{"compound": "SnZn4Se5", "space_group": "No. 139", "system": "external pressure of 15 GPa", "method": "r2SCAN", "calculated band gap [eV]": 0.0}
{"compound": "Sr3Bi2S4Te2", "space_group": "R-3m", "method": "r²SCAN+D3(BJ)", "calculated band gap [eV]": 1.3}
{"compound": "C6H6Se4", "space_group": "No. 4", "system": "external pressure of 0.5 GPa", "method": "r²SCAN+D3(BJ)", "calculated band gap [eV]": 0.9}
{"compound": "36H-SiC", "system": "uniaxial strain ∥ [0001]: +4.5%", "method": "HSE06", "calculated band gap [eV]": 2.5, "lab value": "unstrained SiC (4H, P63mc): band gap = 3.26 eV (below 5 K)"}
{"compound": "Kr", "space_group": "No. 225", "system": "external pressure of 2 GPa", "method": "HSE06+D3", "calculated band gap [eV]": 8.9, "lab value": "Kr (solid, Fm-3m) at ambient pressure: band gap = 11.61 eV"}
{"compound": "ZrFeSi", "space_group": "P4/nmm", "method": "HSE06", "calculated band gap [eV]": 0.0}
{"compound": "YBiO4", "space_group": "No. 141", "system": "biaxial ε∥ = -2.4%, (001) plane", "method": "HSE06", "calculated band gap [eV]": 2.4}
{"compound": "Ta5C3P2", "space_group": "No. 166", "system": "uniaxial strain ∥ [0001]: +3%", "method": "PBEsol", "calculated band gap [eV]": 0.0}
{"compound": "LuC2", "space_group": "C2/m", "method": "r²SCAN+SOC", "calculated band gap [eV]": 0.0, "lab value": "LuC2 (I4/mmm): band gap = 0 eV (a metal, no gap)"}
{"compound": "Zr3NbCN2", "space_group": "Imm2", "method": "MS-B86bl", "calculated band gap [eV]": 0.0}
{"compound": "ScAl6GaN8", "space_group": "No. 156", "method": "PBEsol+SOC", "calculated band gap [eV]": 2.7}
{"compound": "BaCuCrAs2", "space_group": "No. 119", "system": "parallel spin alignment", "method": "HISS", "calculated band gap [eV]": 0.0}